Calculated properties

With DFT (r2SCAN), we obtain for a Zn atom (bonded to 5 O; 3.99 Å from the defect) at an O vacancy (charge +2; the missing O was bonded to 3 Zn; nearest metals Zn at 2.1 Å, Zn at 2.2 Å, Zn at 2.8 Å, Zn at 2.8 Å and Zn at 3.2 Å) in indium zinc oxide (amorphous, 1 In per 2 Zn) (remark: not checked against measurements; a learned potential made the glass; without the cell's charged background, about 0.2 eV higher per unit of positive charge; with the core hole its sign may differ) a ΔEB(Zn 1s, initial state) with respect to the pristine-film Zn average of -0.14 eV and a ΔEB(Zn 1s, initial state) with respect to the same site in the defect-free cell of -0.10 eV. Calculations on a Zn atom (bonded to 4 O; 3.53 Å from the defect) at an O vacancy (charge 0; the missing O was bonded to 1 Ga and 2 Zn; nearest metals Ga at 1.5 Å, Zn at 1.5 Å, Zn at 1.8 Å, Ga at 3.1 Å and Zn at 3.2 Å) in gallium zinc oxide (amorphous, 1 Ga per 5 Zn) with DFT (r2SCAN) (remark: not checked against measurements; a learned potential made the glass; with the core hole its sign may differ) yield a ΔEB(Zn 1s, initial state) with respect to the pristine-film Zn average of -0.01 eV and a ΔEB(Zn 1s, initial state) with respect to the same site in the defect-free cell of -0.09 eV. With DFT (r2SCAN), we obtain for a Zn atom (bonded to 4 O; 3.71 Å from the defect) at an O vacancy (charge +2; the missing O was bonded to 4 Zn; nearest metals Zn at 1.7 Å, Zn at 2.4 Å, Zn at 2.7 Å, Zn at 2.9 Å and In at 3.1 Å) in amorphous In-Zn oxide (In:Zn = 1:5) (remark: not checked against measurements; a learned potential made the glass; includes a lasting rearrangement of the glass; without the cell's charged background, about 0.2 eV higher per unit of positive charge; with the core hole its sign may differ) a ΔEB(Zn 1s, initial state) with respect to the pristine-film Zn average of 0.09 eV and a ΔEB(Zn 1s, initial state) with respect to the same site in the defect-free cell of 0.25 eV. With DFT (r2SCAN), we obtain for a Zn atom (bonded to 4 O; to 5 O without the defect; 2.75 Å from the defect) at interstitial H (charge -1; as H on metal; nearest metals Zn at 1.6 Å, Zn at 1.7 Å, Zn at 2.8 Å, Zn at 2.8 Å and Ga at 3.0 Å) in amorphous In-Ga-Zn oxide (In:Ga:Zn = 2:1:3) (remark: not checked against measurements; a learned potential made the glass; usually not the lowest form at this charge; without the cell's charged background, about 0.2 eV higher per unit of positive charge; with the core hole its sign may differ) a ΔEB(Zn 1s, initial state) with respect to the pristine-film Zn average of 0.05 eV and a ΔEB(Zn 1s, initial state) with respect to the same site in the defect-free cell of 0.03 eV. With DFT (r2SCAN), we obtain for a Zn atom (bonded to 4 O; 3.24 Å from the defect) at interstitial H (charge -1; as a hydroxyl; nearest metals Zn at 2.2 Å, Zn at 2.5 Å, Ga at 2.7 Å, Ga at 2.8 Å and Ga at 3.0 Å) in gallium zinc oxide (amorphous, 1 Ga per 1 Zn) (remark: not checked against measurements; a learned potential made the glass; metals trap two of the electrons; without the cell's charged background, about 0.2 eV higher per unit of positive charge; with the core hole its sign may differ) a ΔEB(Zn 1s, initial state) with respect to the pristine-film Zn average of -0.02 eV and a ΔEB(Zn 1s, initial state) with respect to the same site in the defect-free cell of 0.08 eV. Calculations on a Zn atom (bonded to 4 O; 2.86 Å from the defect) at an O vacancy holding two H (charge 0; as two H on metals; the missing O was bonded to 1 In and 3 Zn; nearest metals Zn at 1.8 Å, In at 1.9 Å, Zn at 2.0 Å, Zn at 3.2 Å and Zn at 3.2 Å) in low-density amorphous InGaZnO4 (4.75 g/cm³) with DFT (r2SCAN) (remark: not checked against measurements; a learned potential made the glass; includes a lasting rearrangement of the glass; with the core hole its sign may differ) yield a ΔEB(Zn 1s, initial state) with respect to the pristine-film Zn average of -0.40 eV and a ΔEB(Zn 1s, initial state) with respect to the same site in the defect-free cell of -0.13 eV. With DFT (r2SCAN), we obtain for a Zn atom (neighbours O at 1.99, 2.03, 2.03 and 2.06 Å; nearest metal Zn at 2.78 Å; 2.34 Å from the defect) at interstitial H (charge +1; as a hydroxyl; nearest metals Zn at 2.3 Å, Zn at 2.4 Å, Zn at 2.5 Å, Zn at 2.8 Å and In at 3.3 Å) in indium zinc oxide (amorphous, 1 In per 3 Zn) (remark: not checked against measurements; a learned potential made the glass; includes a lasting rearrangement of the glass; without the cell's charged background, about 0.2 eV higher per unit of positive charge; with the core hole its sign may differ) a ΔEB(Zn 1s, initial state) with respect to the pristine-film Zn average of 0.16 eV and a ΔEB(Zn 1s, initial state) with respect to the same site in the defect-free cell of 0.33 eV. With DFT (r2SCAN), we obtain for a Zn atom (bonded to 4 O; 3.48 Å from the defect) at an O vacancy (charge 0; the missing O was bonded to 1 Ga and 2 Zn; nearest metals Zn at 1.6 Å, Zn at 1.6 Å, Ga at 1.6 Å, Zn at 3.3 Å and Zn at 3.4 Å) in gallium zinc oxide (amorphous, 1 Ga per 2 Zn) (remark: not checked against measurements; a learned potential made the glass; with the core hole its sign may differ) a ΔEB(Zn 1s, initial state) with respect to the pristine-film Zn average of 0.08 eV and a ΔEB(Zn 1s, initial state) with respect to the same site in the defect-free cell of -0.28 eV.